DFT results

BaLa5S8 (I-4) / r2SCAN+SOC / volume 24.8 Å³/atom
SiGe4 (R-3m), +2% biaxial strain in the (11-20) plane / hybrid DFT (HSE06) / volume 23.0 Å³/atom
TiNbZn4 (F-43m) / DFT (r2SCAN) / volume 14.7 Å³/atom
AgCu4In3 (P3m1) / PET-OMat-S (machine-learned potential) / volume 17.7 Å³/atom
YZnPb (P63/mmc), -1.5% biaxial strain in the (11-20) plane / PET-MAD-S 1.6 (machine-learned potential) / volume 23.5 Å³/atom
GaSb3S3Te3 (Pm), -1.5% uniaxial strain along [010] / PET-OMat-S+D3(BJ) (machine-learned potential) / volume 26.4 Å³/atom
VOBr2 (Immm), opposite spins on successive (110) layers / r2SCAN+D3(BJ) / volume 20.8 Å³/atom
CuAu-ordered InGaP2 (P-4m2), +1.2% biaxial strain in the (001) plane / DFT-PBEsol / volume 22.9 Å³/atom
Ga5Al2P3Sb4 (R3m), biaxial ε∥ = +1%, (0001) plane / DFT-PBEsol / volume 25.3 Å³/atom
Pt6Cu2Zn (Fmmm) / optB88-vdW / volume 14.7 Å³/atom
CoPd3Ni3 (R3m) / SevenNet-0 (machine-learned potential) / volume 13.0 Å³/atom
Sb3GaPAs3 (Cm) / PET-OMAD-S (machine-learned potential) / volume 26.0 Å³/atom